## diamond-cubic Ge (space group Fd-3m), Bi on Ge's site next to Bi on Ge's site, at the measured lattice, charge 0, atom: Bi with 6 Ge at 2.66 to 3.21 Å and 1 Bi at 3.30 Å, part of the defect
PBEsol ΔSCF on r²SCAN geometries results
remark: such values missed their lab check, which had only other elements; one k-point can split like atoms by about 0.3 eV; the frozen core may make Bi's shifts too large
ΔE$_{B}$(Bi 4f) relative to Bi_Ge (q = +1): -0.71 eV